| Compound | Symmetry | System | Theory | Remark | Result |
|---|---|---|---|---|---|
| InP | - | vacancy–S defect pair (VP–SP), charge +1, spin 1/2, about C1 symmetry, nucleus: S with 3 In at 2.58 to 2.61 Å, part of the defect, 6.27 Å from the atom with the most spin | PBEsol on HSE06 geometries | this charge is never the stable one; the isotropic part lacks core polarization | ³³S Fermi contact hyperfine coupling 27.1 MHz; b(³³S) [A∥ = a + 2b] 1.01 MHz |
| clean Ti(0001) | - | N atom (in C2H6N; bonded to 2 C, and to 2 Ti of the surface) of reacted SiMe2(NMe2)2 (split into C4H10NSi (on Ti), 2 × H (on Ti) and C2H6N (on Ti)), at a coverage of 0.84/nm² | r2SCAN ΔSCF on r2SCAN+rVV10 geometries | not checked against measurements; other products may be lower | work-function-corrected N 1s BE shift (adsorbate-free surface Φ added) relative to N bonded to 2 C and Si in gas-phase Me2Si(NMe2)2 -0.51 eV; initial-state part of the N 1s shift (relative to N bonded to 2 C and Si in gaseous SiMe2(NMe2)2, after adding the adsorbate-free surface's work function) 2.33 eV; final-state (screening) part of the N 1s shift (relative to N bonded to 2 C and Si in gaseous SiMe2(NMe2)2, after adding the adsorbate-free surface's work function) -2.84 eV |
| monoclinic Ga2O3 | - | Li–C defect pair (Li_i–C_O), defect charge +1, O site with CN = 3, host d(O–Ga) = 1.84–1.94 Å | DFT (r2SCAN) | - | net Bader charge of one gallium atom located 3.2 Å from the centre of the defect 1.82 e; net Bader charge of one oxygen atom located 3.9 Å from the centre of the defect -1.32 e; net Bader charge of one gallium atom located 4.0 Å from the centre of the defect 1.89 e; net Bader charge of one oxygen atom located 4.0 Å from the centre of the defect -1.30 e; net Bader charge of one oxygen atom located 4.1 Å from the centre of the defect -1.30 e; Ga Bader charge averaged over 2 atoms located 4.1 Å from the center of the defect 1.89 e |
| hydroxylated wurtzite ZnO(0001) surface with 5.6 OH per nm² in bridge sites | - | N atom (in C8H24N4Ta; bonded to 2 C and Ta; N-C 1.45 Å, N-Ta 2.03 Å) of the adsorbed product of the step O-H* + Ta(NMe2)5 → O-Ta(NMe2)4* + HNMe2, at a coverage of 0.92/nm² | r2SCAN ΔSCF on r2SCAN+rVV10 geometries | not checked against measurements; the slab has an unscreened polarization field; the product may have lower forms | nitrogen 1s core-level binding-energy shift relative to N bonded to 2 C and Ta in gaseous Ta[N(CH3)2]5, mean of 5 atoms of this kind -2.19 eV; initial-state term of the N 1s BE shift, ref. N bonded to 2 C and Ta in gaseous Ta(NMe2)5 (average of 5 such atoms) -1.27 eV; relaxation contribution to the N 1s BE shift relative to N bonded to 2 C and Ta in the free Ta(NMe2)5 molecule, a mean over 5 such atoms -0.92 eV |
| reaction Al(C2H5)2(acac)* → Al(C2H5)2* + acac* on Al/Cu-terminated η2-CuAl(001) (axes b < c < a) | - | acac: acetylacetonate | harmonic transition-state theory on r2SCAN+rVV10//rev-vdW-DF2 | the same calculation in rev-vdW-DF2 missed its lab check on barriers; no saddle, and the path may rise further | log10(k1/s⁻¹), forward step, T = 200 °C -1.2; log10(k1/s⁻¹), forward step, T = 300 °C 1.5; log10(k1/s⁻¹), forward step, T = 400 °C 3.4; log10 of the reverse reaction rate per site in s⁻¹ at unit coverages and 300 °C 6.4; log10 of the reaction probability per incident gas molecule at 300 °C 0.0 |
| MoP | P-6m2, No. 187 | vacancy-assisted Mn migration, replacing molybdenum, with a molybdenum-site vacancy as its partner | DFT (r2SCAN) | not checked against measurements | binding energy of the solute–vacancy pair (positive values mean binding) 0.08 eV |
| a free-standing (001) film of 6 cation layers cut from polar orthorhombic (Pca21) ZrO2 | - | polar axis c, 1×2 cell, with 2 × (OH⁻ added on the positive face and H⁺ added on the negative face), doped with 2 Ga for Zr and 1 O vacancy per 53 Å² cell, dopants in the outermost cation layer at the polarization's negative face | one-shot HSE06 on r2SCAN+rVV10 orbitals and geometries | the same calculation in r2SCAN+rVV10 missed its lab check; the doped film is only metastable with the dopants in the middle; includes a rearrangement of a face with the dopants in the middle | ΔE_seg(Ga) relative to the middle of the film, < 0 if favorable -0.646 eV per Ga |
| ZnInGaO4 | R3m | B on Ga's site, ordered model, charge +2, B relaxed off the site, no free-carrier scattering, 1e20 defects/cm³ | r2SCAN + T-matrix and Boltzmann transport | this method missed its lab check on dopants that give free carriers; the defect's scattering is probably a little low; the real, disordered material conducts heat much less well | mode-averaged phonon-defect scattering rate at ν = 0.5 THz 0.087 ns⁻¹; mode-averaged phonon-defect scattering rate at ν = 2 THz 42 ns⁻¹ |
| Ge at the Cu Σ3 (112)[1-10] symmetric tilt GB (fcc) | - | solute concentration at the boundary of 1 atom/0.63 nm² | DFT (r2SCAN) | only its sign was checked against measurements | ΔW_sep per solute atom (Rice-Wang), solute at the most stable site of either fracture surface, negative for embrittlement -0.80 eV; solute-induced change in work of separation, with the solute at its most stable site on either fracture surface -0.20 J/m² |
| H_i near the SiO2/Al0.25Ga0.75N interfaces (polar faces of Al0.25Ga0.75N) | - | 2.4 Å into the amorphous SiO2 from interface 1, the metal face, (0001), of Al0.25Ga0.75N against SiO2, bonded to 1 O at charge +1, bonded to 1 Al + 1 Si at charge -1 | TASK | one site in one model; the H stays a proton, with its electrons on the stack's own atoms; its depth differs with its charge; the same calculation in HSE06 missed its lab check | U_eff (q = 0) -2.81 eV |
| interface model 2 of SiO2 on Si(001) | - | Si dangling bond (backed by three Si, a centre of the Pb family) near the interface, 1.1 Å into the Si from interface 1, total charge -1, reaction: Si-H → H in one of that atom's back bonds | DFT (r2SCAN) | one path at one site in one model; a carrier stays in the bands, so the reacting atoms have another charge; the same calculation in HSE06 missed its lab check | barrier for the forward reaction 1.62 eV; reverse activation energy 0.19 eV; EFS − EIS 1.43 eV |
| amorphous In-Ga-Zn oxide (In:Ga:Zn = 1:1:4) | - | H atom (neighbours Ga at 1.61 Å (which has 3 O), Ga at 1.89 Å (4 O); nearest O at 2.35 and 2.60 Å) at an O vacancy holding one H (charge +1; as H on metal; the missing O was bonded to 2 Ga and 2 Zn; nearest metals Ga at 1.8 Å, Ga at 1.9 Å, Zn at 2.5 Å, Zn at 2.7 Å and Zn at 3.3 Å) | DFT (r2SCAN) | such values missed their lab check, which had only other elements; a learned potential made the glass; includes a lasting rearrangement of the glass | ²H quadrupole coupling constant C_Q 0.080 MHz; quadrupolar asymmetry 0.14 |
| GaAs (F-43m) with Hg replacing 1.56% of the Ga atoms (3.4×10²⁰ cm⁻³) | - | non-SOC calculation, ordered array of neutral impurities, host at its undoped r2SCAN lattice constants | TASK on r2SCAN geometries | not checked against measurements | Fermi level position below the VBM in a rigid-band model of the undoped host with the same number of holes 0.151 eV; D(EF) for rigid bands of the pure host at matched hole density 3.5e+21 per eV per cm³ |
| HfZrO4 | Pc | La on Hf's site next to interstitial H, polar orthorhombic phase, Hf and Zr in alternate (001) planes, charge 0, atom: Zr with 7 O at 2.03 to 2.32 Å, 3.8 Å from the defect | r2SCAN ΔSCF | such values missed their lab check, which had only other elements | ΔEB(Zr 3d) relative to the perfect crystal -0.17 eV; initial-state component of the zirconium 3d XPS chemical shift, referenced to the defect-free host -0.18 eV; final-state contribution to the Zr 3d core-level shift relative to the perfect crystal 0.01 eV |
| Mo(110)–amorphous Al2O3–Mo(110) junction with O added at an areal density of 6.2 nm⁻² | - | Mo atom (bonded to 1 O at 2.10 Å, 1 C at 2.28 Å and 8 Mo at 2.61 to 3.26 Å; bonded to the added C; in the electrode's outer plane) at C on O's site (0.9 Å outside the electrode's outer plane) in a stack | LAK ΔSCF on r2SCAN geometries | atoms' shifts narrowly missed their lab check; one small model of the interface; the stack has a lower, rebuilt form; includes a wider rearrangement of the stack; atoms move off their sites | Mo 3d5/2 BE (vs. EF, calibrated to one measured line) 228.13 eV; Mo 3d core-level shift (CLS) referenced to the mean binding energy within the electrode in the absence of the defect 0.01 eV |
| InAs (F-43m) with N replacing 1.56% of the As atoms (2.8×10²⁰ cm⁻³) | - | periodically arranged neutral impurities, cell dimensions from r2SCAN+rVV10 for the undoped crystal, no spin-orbit interaction | TASK on r2SCAN geometries | not checked against measurements | E(lowest split CBM level, doped) − E_CBM(undoped) -0.220 eV; CB-edge spectral weight in the lowest split level 83 %; doping-induced shift of the second-lowest level of the split conduction band edge 0.722 eV; spectral weight of the second-lowest level formed by splitting of the conduction band edge Ec 14 % |